Simulation summary

[Cr(H₂O)₆]^3+ + C₃H₂O₄^2- = [Cr(C₃H₂O₄)(H₂O)₄]^+ + 2 H₂O (aqueous) (ligand, in any protonation state: malonate) was studied in ωB97M-V/SMD//B3LYP-D4 with no outer waters (remark: this method missed its lab check; the method's mean absolute error on like measurements is 8.1 log units), where its base-10 logarithm of the binding constant K at 25 °C equals 27.4 and its standard reaction Gibbs energy at 25 °C equals -156.1 kJ/mol.

Within RPA@PBEsol//r²SCAN+rVV10, BCl₃/Ge(100)-p(2×2), clean surface with buckled dimers (adsorbed without dissociation, 0.78/nm²) (remark: not checked against measurements; partly dissociated, with a bond stretched by over 18%; at best metastable, as a reacted form is lower in r2SCAN+rVV10) is found to have an adsorption energy, defined as E(adsorbate/surface) − E(surface) − E(free adsorbate) of -0.79 eV.

Within PBEsol, O-deficient t-ZrO₂ (P42/nmc) with 1.56% of O sites vacant and uncompensated (Zr₃₂O₆₃ cell, energetically most favorable orientation of this phase when held to the polar phase's (111) plane at 0% equibiaxial strain) (remark: not checked against measurements) is found to have a theoretical bandgap energy (counting any defect levels) of 1.18 eV.

LaTe₂ [No. 28] (r2SCAN-relaxed structure, b < a < c) was studied in r²SCAN + Boltzmann transport with a constant mean free path (remark: this method missed its lab check; without dispersion, so weakly bound layers or chains may lie too far apart; its Fermi surface is small, so slight doping could change this greatly; so anisotropic that a polycrystal's value can lie far from the mean), where its ordinary Hall coefficient R_0 at 295 K in a weak field parallel to a (negative for electron-like carriers) equals -1130 ×10⁻¹⁰ m³/C, its ordinary R_H at 295 K (H ∥ b, low-field limit, negative if electron-like) equals -640 ×10⁻¹⁰ m³/C, its ordinary Hall coefficient R_0 in the low-field limit (T = 295 K, H ∥ c, negative for electrons) equals 443 ×10⁻¹⁰ m³/C and its directional mean of the ordinary Hall coefficient for ω_cτ ≪ 1 at 295 K (R_H < 0 for electrons) equals -443 ×10⁻¹⁰ m³/C.

Within r²SCAN+rVV10//rev-vdW-DF2, the conversion of adsorbed CH₂ and adsorbed oxygen into adsorbed CH and adsorbed OH on Ni(111) (remark: the same calculation in rev-vdW-DF2 missed its lab check) is found to have an E_TS − E_IS, with the reactants adsorbed separately as the initial state of 1.17 eV.

a shorted capacitor of tetragonal (P42/nmc) HfO2 (100) between Ti-ended TiN(111) electrodes (8 cation planes thick, clamped to the polar phase's lattice, pseudocubic indices, fourfold axis in the plane along the polar phase's long axis, rock-salt TiN strained to fit the film, abrupt single-domain model) was studied in HSE06 band edges on the r²SCAN+rVV10 line-up (remark: this method missed its lab check), where its electron barrier height averaged over both interfaces equals 1.20 eV and its hole barrier height averaged over both interfaces equals 5.04 eV.

V_O-V_O in monoclinic HfO₂ [No. 14] (charge -1, spin 1/2, on the O site with 4 Hf at a mean 2.20 Å and the O site with 4 Hf at a mean 2.20 Å, about Ci symmetry, nucleus: Hf with 7 O at 2.02 to 2.25 Å, 3.91 Å from the atom with the most spin, mean of 2 alike) was studied in HSE06 (remark: hardly checked against measurements for such a metal; the orbital term is left out, and may be large; the isotropic part lacks core polarization), where its ¹⁷⁷Hf principal hyperfine coupling constant (smallest in magnitude) equals 3.62 MHz, its intermediate-magnitude principal value of the ¹⁷⁷Hf hyperfine tensor equals 3.73 MHz and its ¹⁷⁷Hf principal hyperfine coupling constant (largest in magnitude) equals 4.09 MHz.

Within ωB97M-V//PBE0-D3(BJ), the gas-phase reaction Sn(NCO)4 → Sn(NCO)3 + NCO (remark: not checked against measurements) is found to have a bond-breaking enthalpy at 298 K of 347.1 kJ/mol, a free energy change ΔG for the reaction at 298 K, 1 bar of 302 kJ/mol, a free energy change ΔG for the reaction at 500 K, 1 bar of 269 kJ/mol and a free energy change ΔG for the reaction at 700 K, 1 bar of 237 kJ/mol.